Calculations on orthorhombic Pb2CaFeO4 in Pmmm, No. 47 with DFT (PBEsol) yield a magnetic moment of 0.4 μB per atom. With PBE+U, we obtain for trigonal gadolinium oxyselenide (Gd2O2Se) in P-3m1, No. 164 a magnetic moment of 2.8 μB per atom. Calculations on orthorhombic SnVH3 in Cmcm, No. 63 with optB88-vdW yield a magnetic moment of 0.3 μB per atom. Calculations on cubic EuCoZn12 in Fm-3c, No. 226 with PBE+U yield a magnetic moment of 0.5 μB per atom.